r2SCAN gives HfNi₂ZnAl₄ [I4/mmm, #139] a particle elongation (Gibbs–Wulff construction) of 1.01, an equilibrium crystal shape (ECS) flatness of 1, an area fraction of the dominant facet family in the Wulff shape of 44 %, an area-weighted mean surface energy from the Wulff construction of 1.81 J m⁻², a formation energy of a 5 nm nanoparticle of -0.326 eV per atom and a Wulff shape sphericity Ψ of 0.94. r2SCAN+rVV10 predicts that Sr₂YCu₃O₇ [Pmmm, #47] has a particle elongation (Gibbs–Wulff construction) of 1.04, an equilibrium crystal shape (ECS) flatness of 1.225, an area fraction of the dominant facet family in the Wulff shape of 29 %, an area-weighted mean surface energy from the Wulff construction of 1.21 J m⁻², a formation energy of a 5 nm nanoparticle of -2.020 eV per atom and a Wulff shape sphericity Ψ of 0.94. r2SCAN gives MnPd₃Ge₂ [Pnma, #62] a particle elongation (Gibbs–Wulff construction) of 1.06, an equilibrium crystal shape (ECS) flatness of 1.2, an area fraction of the dominant facet family in the Wulff shape of 32.4 %, an area-weighted mean surface energy from the Wulff construction of 1.17 J m⁻², a formation energy of a 5 nm nanoparticle of -0.327 eV per atom and a Wulff shape sphericity Ψ of 0.94. r2SCAN predicts that Zr₂CoAs [P2₁/m, #11] has a particle elongation (Gibbs–Wulff construction) of 1.03, an equilibrium crystal shape (ECS) flatness of 1.02, an area fraction of the dominant facet family in the Wulff shape of 28.7 %, an area-weighted mean surface energy from the Wulff construction of 1.57 J m⁻², a formation energy of a 5 nm nanoparticle of -0.595 eV per atom and a Wulff shape sphericity Ψ of 0.92. r2SCAN+rVV10 gives MgHg₂ZnTe₄ [I4̄2m, #121] a particle elongation (Gibbs–Wulff construction) of 1, an equilibrium crystal shape (ECS) flatness of 1.32, an area fraction of the dominant facet family in the Wulff shape of 44 %, an area-weighted mean surface energy from the Wulff construction of 0.33 J m⁻², a formation energy of a 5 nm nanoparticle of -0.368 eV per atom and a Wulff shape sphericity Ψ of 0.90. r2SCAN predicts that ScZr₄N₄ [I4/m, #87] has a particle elongation (Gibbs–Wulff construction) of 1, an equilibrium crystal shape (ECS) flatness of 1.03, an area fraction of the dominant facet family in the Wulff shape of 59.6 %, an area-weighted mean surface energy from the Wulff construction of 1.61 J m⁻², a formation energy of a 5 nm nanoparticle of -1.589 eV per atom and a Wulff shape sphericity Ψ of 0.82. r2SCAN gives LaYO₂ [R3̄m, #166] (remark: with most of the surface rearranged) a particle elongation (Gibbs–Wulff construction) of 1.25, an equilibrium crystal shape (ECS) flatness of 1, an area fraction of the dominant facet family in the Wulff shape of 42 %, an area-weighted mean surface energy from the Wulff construction of 0.80 J m⁻², a formation energy of a 5 nm nanoparticle of -2.933 eV per atom and a Wulff shape sphericity Ψ of 0.94. r2SCAN+rVV10 gives ordered Ge₀.₂₅Si₀.₇₅ [P4̄m2, #115] a particle elongation (Gibbs–Wulff construction) of 1, an equilibrium crystal shape (ECS) flatness of 1, an area-weighted mean surface energy from the Wulff construction of 1.54 J m⁻², a formation energy of a 5 nm nanoparticle of 0.255 eV per atom, a Wulff shape sphericity Ψ of 0.96 and an area fraction of {001} facets in the Wulff shape of 0.0 %. r2SCAN+rVV10 gives La₄GaI₅ [C2/m, #12] a particle elongation (Gibbs–Wulff construction) of 1.97, an equilibrium crystal shape (ECS) flatness of 1.21, an area fraction of the dominant facet family in the Wulff shape of 42 %, an area-weighted mean surface energy from the Wulff construction of 0.32 J m⁻², a formation energy of a 5 nm nanoparticle of -1.318 eV per atom and a Wulff shape sphericity Ψ of 0.80. r2SCAN+rVV10 gives TaNiTe₂ [Pmna, #53] a particle elongation (Gibbs–Wulff construction) of 1.13, an equilibrium crystal shape (ECS) flatness of 4.38, an area fraction of the dominant facet family in the Wulff shape of 67 %, an area-weighted mean surface energy from the Wulff construction of 0.45 J m⁻², a formation energy of a 5 nm nanoparticle of -0.299 eV per atom and a Wulff shape sphericity Ψ of 0.65. r2SCAN predicts that V₃Co₂₀B₆ [Fm3̄m, #225] has a particle elongation (Gibbs–Wulff construction) of 1, an equilibrium crystal shape (ECS) flatness of 1, an area-weighted mean surface energy from the Wulff construction of 2.78 J m⁻², a formation energy of a 5 nm nanoparticle of 0.019 eV per atom, a Wulff shape sphericity Ψ of 0.98 and an area fraction of {100} facets in the Wulff shape of 7 %. r2SCAN predicts that Mn₆AlSi [P4/mmm, #123] has a particle elongation (Gibbs–Wulff construction) of 1.01, an equilibrium crystal shape (ECS) flatness of 1, an area-weighted mean surface energy from the Wulff construction of 1.84 J m⁻², a formation energy of a 5 nm nanoparticle of -0.045 eV per atom and a Wulff shape sphericity Ψ of 0.93. r2SCAN+rVV10 predicts that Ti₅Cu₃ [P4/mmm, #123] has a particle elongation (Gibbs–Wulff construction) of 1 and an area-weighted mean surface energy from the Wulff construction of 2.27 J m⁻². r2SCAN+rVV10 predicts that DyZn₅ [P6/mmm, #191] has a particle elongation (Gibbs–Wulff construction) of 1.04, an equilibrium crystal shape (ECS) flatness of 1, an area fraction of the dominant facet family in the Wulff shape of 35 %, an area-weighted mean surface energy from the Wulff construction of 1.53 J m⁻², a formation energy of a 5 nm nanoparticle of -0.160 eV per atom and a Wulff shape sphericity Ψ of 0.98. r2SCAN predicts that YMn₂Ge₂ [I4/mmm, #139] has a particle elongation (Gibbs–Wulff construction) of 1, an equilibrium crystal shape (ECS) flatness of 1.35, an area-weighted mean surface energy from the Wulff construction of 1.076 J m⁻² and a formation energy of a 5 nm nanoparticle of -0.424 eV per atom. r2SCAN predicts that Hg₂Cd [I4/mmm, #139] has a particle elongation (Gibbs–Wulff construction) of 1.28, an equilibrium crystal shape (ECS) flatness of 1, an area fraction of the dominant facet family in the Wulff shape of 54 %, an area-weighted mean surface energy from the Wulff construction of 0.34 J m⁻², a formation energy of a 5 nm nanoparticle of 0.074 eV per atom and a Wulff shape sphericity Ψ of 0.91.